We ran RPBE-D3//r2SCAN+rVV10 on RuCp2 adsorbed on bare MgO(100) (coverage 0.71 per nm², intact) (remark: not checked against measurements) and found that its adsorption energy (negative if bound) is -0.83 eV.